Simulation summary

At the r2SCAN molecular dynamics level, the recoil ejection of O from the surface of bare α-quartz SiO2(0001), closed by siloxane bridges (kick 25° from the outward normal at a random open azimuth to the O atom, which has 2 O-Si bonds to the surface and is outermost, 1.44 nm² cell at 0 K, one trajectory after a recoil of 11.57 eV) shows a site-projected magnetic moment of the O (atomic spheres) at 5.47 fs of 0.00 Bohr magnetons, a site-projected magnetic moment of the O (atomic spheres) at 11.01 fs of 0.00 Bohr magnetons, a site-projected magnetic moment of the O (atomic spheres) at 20.35 fs of 1.21 Bohr magnetons, a site-projected magnetic moment of the O (atomic spheres) at 33.13 fs of 1.43 Bohr magnetons, a site-projected magnetic moment of the O (atomic spheres) at 50.49 fs of 1.56 Bohr magnetons and a site-projected magnetic moment of the O (atomic spheres) at 66.17 fs of 1.57 Bohr magnetons. According to r2SCAN molecular dynamics, the recoil ejection of O from the surface of rearranged form of bare monoclinic HfO2(001) (1.06 nm² slab at 0 K, outermost O with 2 bonds to substrate Hf, launched at 10.43 eV along the outward normal, single run) has a site-projected magnetic moment of the O (atomic spheres) at 4.94 fs of 0.00 Bohr magnetons, a site-projected magnetic moment of the O (atomic spheres) at 10.77 fs of 0.00 Bohr magnetons, a site-projected magnetic moment of the O (atomic spheres) at 17.06 fs of 0.70 Bohr magnetons, a site-projected magnetic moment of the O (atomic spheres) at 26.51 fs of 1.06 Bohr magnetons, a site-projected magnetic moment of the O (atomic spheres) at 38.19 fs of 1.22 Bohr magnetons and a site-projected magnetic moment of the O (atomic spheres) at 52.41 fs of 1.33 Bohr magnetons.